Compound  Space group  Case  experimental value  Method  Result
MoW2TaS8  Pmm2  +2.4% strain along the [100] axis, no transverse cell relaxation  -  GFN1-xTB (tight binding)  density of states within about 0.4 eV of the Fermi level 0.289 states/eV per atom; energy relative to the unstrained cell 5.305 meV/atom; uniaxial stress, positive in tension 3.875 GPa
Ta2ScNa2O8  P4/mmm  -  -  PBE  density of states within about 0.4 eV of the Fermi level 0.332 states/eV per atom
Pd3Pt5Si8  Pm  at p = 1.5 GPa  -  PBE  density of states within about 0.4 eV of the Fermi level 0.252 states/eV per atom
iron  I4/mmm  -  Fe (fcc, Fm-3m): ordered moment = 0.7 μB (for Fe, metastable fcc phase)  AM05  density of states within about 0.4 eV of the Fermi level 1.387 states/eV per atom; largest spin moment on one atom 1.038 μB